Simulation summary

- ilmenite LiNbO3: DFT (r2SCAN) lattice mismatch strain on GaN(0001) (best symmetry-preserving match) 5.8 %, minimum matching area on GaN(0001) within 2% lattice mismatch 88 Å², misfit strain for the best simple symmetry-preserving match to GaN(0001) 5.8 %, strain ε at the optimal simple lattice match with GaN(0001) 5.8 %